First-principles data

With r2SCAN+rVV10 with HSE06 band edges, we obtain for germanium dioxide (100) (P4$_{2}$/mnm)/KNdTe$_{2}$(10$\bar{1}$1) (R$\bar{3}$m) (remark: 4f levels left out) a valence offset (film less substrate) of -3.42 eV and a conduction offset (film less substrate) of -1.26 eV.

Calculations on In$_{4}$Sn$_{3}$O$_{12}$(001) (P$\bar{1}$)/zirconia(100) (P4$_{2}$/nmc) with r2SCAN+rVV10 with HSE06 band edges yield a valence offset (film less substrate) of -0.53 eV and a conduction offset (film less substrate) of -3.44 eV.

Calculations on Pa-3 PtP2(100) on I4mm Pb2ZrTiO6(110) [perovskite (100)] with r2SCAN+rVV10 with HSE06 band edges yield a valence offset (film less substrate) of 1.93 eV.

With r2SCAN+rVV10 with HSE06 band edges, we obtain for barium telluride (100) (Fm$\bar{3}$m)/silicon(100) (Fd$\bar{3}$m) a valence offset (film less substrate) of -0.84 eV and a conduction offset (film less substrate) of 0.09 eV.

Calculations on hafnium triselenide (001) (P2$_{1}$/m)/In$_{4}$Sn$_{3}$O$_{12}$(001) (P$\bar{1}$) with r2SCAN+rVV10 with HSE06 band edges yield a valence offset (film less substrate) of 2.10 eV and a conduction offset (film less substrate) of 0.15 eV.

Calculations on I4/mmm SrO2(001) on Immm LiC(011) with r2SCAN+rVV10 with HSE06 band edges yield a valence offset (film less substrate) of 0.27 eV and a conduction offset (film less substrate) of 0.33 eV.

Calculations on silicon(100) (Fd$\bar{3}$m)/gallium oxide (100) (C2/m) with r2SCAN+rVV10 with HSE06 band edges yield a valence offset (film less substrate) of 3.35 eV and a conduction offset (film less substrate) of 0.29 eV. In the lab, the interface of Si with Ga2O3 (amorphous) shows a valence band offset of 3.5 eV (Si's edge is the higher, amorphous Ga2O3, by PLD, XPS Kraut method) and a conduction band offset of 0.2 eV (Ga2O3's edge is the higher, amorphous Ga2O3, by PLD, XPS Kraut method).

Calculations on zirconium trisulfide (001) (P2$_{1}$/m)/aluminum antimonide (110) (F$\bar{4}$3m) with r2SCAN+rVV10 with HSE06 band edges yield a valence offset (film less substrate) of -0.64 eV and a conduction offset (film less substrate) of -0.23 eV.